Computed values

PBEsol predicts that CsRb2KF4 in No. 44 (remark: doubtful) has a hole mass (harmonic mean over directions) of 3.245 m_e.
MVS gives Ga5P3As2 in No. 44 a hole mass (harmonic mean over directions) of 0.277 m_e.